First-principles data

Sc2FeAl4Ge2 (I4/mmm)
functional: r2SCAN
slope of ln(magnetic moment) vs. ln(volume): 3.03
B: 98.7 GPa